First-principles data

compound; symmetry; case; theory; remark; result
hydroxylated α-Al2O3 (0001) facet with bridge-bonded OH at a surface concentration of 15.3/nm²; -; C atom (bonded to N and 3 C) of intact adsorbed Ta(NtBu)(NMe2)3, areal coverage of 0.73 per square nanometer; r²SCAN on r²SCAN+rVV10 geometries; -; "ground-state QTAIM charge of C 0.47 e; Bader charge of C with the core hole (hole charge included) -0.66 e; Bader electrons gained by the adsorbate upon core-hole creation (overestimates the charge transfer) 0.09"
adsorbed oxygen atoms on the Al-terminated D0₂₃-ZrAl3(110) surface; -; cell cross-section 1.47 nm^2; r²SCAN+rVV10//rev-vdW-DF2; "not checked against measurements; lies above a mixture of thinner and denser layers in rev-vdW-DF2"; "average formation energy per adsorbate with respect to O2 gas, 4.1 adsorbates/nm² -4.46 eV; average formation energy per adsorbate with respect to O2 gas, 6.1 adsorbates/nm² -4.47 eV"
a single Ir adatom at a B step (with a triangular microfacet) of Pt(111); -; -; transition-state theory on r²SCAN+rVV10 with PBEsol's prefactor; "this method missed its lab check on barriers; functionals disagree on its spin; the slab's magnetism may be an artefact; the prefactor is assumed, and may be tenfold off"; "push-out rate per path for descending the step at 25 °C 2.6e+06 s⁻¹; push-out rate per path for descending the step at 100 °C 4.1e+07 s⁻¹; push-out rate per path for descending the step at 250 °C 9.6e+08 s⁻¹; push-out rate per path for descending the step at 400 °C 5.5e+09 s⁻¹"
a-In–Ga–Zn–O with cation ratio In:Ga:Zn = 3:1:1; -; O atom (bonded to 3 In and 1 Ga at 1.94 to 2.26 Å), no defects, quench #5; LAK on r²SCAN geometries; "such values missed their lab check; a learned potential made the glass"; ¹⁷O quadrupolar coupling constant C_Q 2.13 MHz
C on Si's site near the interface of nitrided SiO2 on the polar faces of 4H-SiC; -; 0.7 Å into the 4H-SiC from interface 1, the Si face, (0001), of 4H-SiC against nitrided SiO2, at a site bonded to 3 C + 1 N; TASK; "one site in one model; the same calculation in HSE06 missed its lab check"; "Fermi level above the 4H-SiC VBM at which charge states +1 and 0 have equal formation energy 0.04 eV; Fermi level above the 4H-SiC VBM at which charge states 0 and -2 have equal formation energy 2.54 eV"
the reaction Mo(acac)3* → Mo(acac)2* + acac* on Mo(110) precovered with 8.0 CO per nm²; -; 1.75 nm² cell, acac: acetylacetonate; harmonic transition-state theory on optB88-vdW//rev-vdW-DF2; "the same calculation in rev-vdW-DF2 missed its lab check on clean surfaces' barriers; a lower path may have been missed; any barrier to entering the layer is left out; may be too fast, as any rise to the separated fragments isn't counted"; log10 of the reactive sticking probability at 300 °C, assuming no blocking by the layer 0.0
neutral Si–O bond hydrolysis in SiF3–OSiH3 (SiO2 cluster model) in water; -; no additional explicit waters, 1 M etchant, associative pathway; LC-ωPBE-D3(BJ)/SMD//B3LYP-D4; "this method missed its lab check; the change with temperature is unreliable"; "log₁₀(k_TST/s⁻¹) per bond (pure H₂O, 80 °C) -4.1; log₁₀(k_TST/s⁻¹) per bond (pure H₂O, 160 °C) -1.8"
reaction Al(iPr-amd)(CH3)2* → Al(iPr-amd)(CH3)* + CH3* on Al-terminated Ni2Al3(10-11); -; iPr-amd: N,N'-diisopropylacetamidinate; optB88-vdW//rev-vdW-DF2; this method puts whole depositions too far uphill; reaction energy with each species adsorbed separately -0.86 eV
wurtzite AlN; -; Be_Al-Li_Al pair, charge -1, spin 1, about C1 symmetry, nucleus: Li with 4 N at 1.91 to 2.30 Å, part of the defect, 2.18 Å from the atom with the most spin; hybrid DFT (HSE06); -; "a_iso(⁷Li) -1.35 MHz; anisotropic ⁷Li hyperfine constant b (A∥ = a + 2b) -1.64 MHz; nuclear quadrupole coupling constant of lithium-7 0.37 MHz; EFG asymmetry parameter η 0.63; net unpaired spin inside the atomic Voronoi polyhedron 0.073 electrons; PAW-sphere p spin population of the atom 0.008 electrons"
a-In–Ga–Zn–O with cation ratio In:Ga:Zn = 2:1:1; -; "In atom (neighbours O at 2.02, 2.11, 2.17, 2.17 and 2.39 Å; nearest metal In at 3.14 Å; 4.36 Å from the defect) at an O vacancy with one H 3.4 Å away (charge 0; as H on metal; the missing O was bonded to 3 In and 1 Zn; the metals nearest to the vacant site are Ga at 1.7 Å, In at 1.8 Å, In at 2.3 Å, Zn at 2.9 Å and In at 3.6 Å)"; HSE06 on r²SCAN geometries; "a learned potential made the glass; this form is never the stable one in HSE06"; "spin-up minus spin-down s-electron count in the atomic PAW sphere 0.004 electrons; atomic p spin population (PAW sphere) 0.001 electrons; d-orbital spin population in the atom's PAW sphere 0.000 electrons"
ordered Hf0.5Zr0.5O2; Pc, monoclinic; Sc_Hf-Sr_Hf pair, polar orthorhombic phase, Hf and Zr in alternate (001) planes, charge 0, spin 1/2, about C1 symmetry, nucleus: Zr with 7 O at 2.01 to 2.29 Å, 4.04 Å from the atom with the most spin; hybrid DFT (HSE06); a lower, rearranged state exists; atomic f spin population ρ_f (PAW sphere) 0.001 electrons
bixbyite In2O3; Ia-3, cubic; Si_In-O_i pair, charge +2, C1 symmetry, local vibrational mode: the 3rd highest of 5; HSE06 at r²SCAN's lattice; its lab check passed, but had no case like this; harmonic vibrational wavenumber 711 cm-1
melt-quenched amorphous InGaZnO4 (quench rate 3 K/ps); -; O atom (neighbours Zn at 1.96 Å (which has 5 O), Zn at 2.01 Å (4 O), Zn at 2.09 Å (4 O), In at 2.13 Å (5 O)), defect-free, melt-quenched sample 7, broadened by 1 eV, energy scale aligned to the experimental peak of ZnO; r²SCAN with a full core hole; "not checked against measurements; a learned potential made the glass"; "O K-edge absorption cross section at the 1st of 4 peaks 1.35 Mb; peak absorption cross section at the oxygen K edge (2nd peak out of 4) 0.76 Mb; O K-edge XANES peak cross-section (peak 3 of 4) 0.60 Mb; O K-edge absorption cross section at the 4th of 4 peaks 0.38 Mb"
reaction Ir(cod)(Cp)* → Ir(cod)* + (Cp)* on Ir(211) precovered with 7.7 O per nm²; -; 1.82 nm² cell, cod: 1,5-cyclooctadiene; optB88-vdW//rev-vdW-DF2; "the same calculation in rev-vdW-DF2 missed its lab check on clean surfaces' barriers; any barrier to entering the layer is left out; DFT didn't follow the whole path"; E_TS relative to the gas-phase reactant -1.30 eV
a-In–Ga–Zn–O with cation ratio In:Ga:Zn = 1:4:1; -; "In atom (bonded to 5 O; 3.98 Å from the defect) at an O vacancy (charge +2; the missing O was bonded to 1 In and 2 Ga; nearest metals Ga at 2.6 Å, In at 2.6 Å, Ga at 2.8 Å, Ga at 3.0 Å and Ga at 3.2 Å)"; HSE06 on r²SCAN geometries; "such values missed their lab check, which had only other elements; a learned potential made the glass; the sign means little, as η is near 1"; C_Q (e²qQ/h) of ¹¹⁵In 71 MHz
pentakis(dimethylamino)tantalum on bare titanium (0001); -; associative (non-dissociative) adsorption at 0.84 nm⁻²; r²SCAN+rVV10; "partly dissociated, with a bond stretched by over 18%; may include a change of the slab's magnetic state; the slab's magnetism is unchecked; the slab's magnetism is probably much exaggerated; at best metastable, as a reacted form is lower in r2SCAN+rVV10"; largest Δd(C-N) on adsorption 0.027 Å